Computed values

When RbAgCl4 (I4/mcm) is calculated with hybrid DFT (HSE06), the calculated energy gap is 1.89 eV.
When Tl3Sm4Si2 (Cmmm, No. 65) is calculated with DFT-PBEsol, the Hubbard-I promotion energy of an f electron into empty conduction states is 5.5 eV.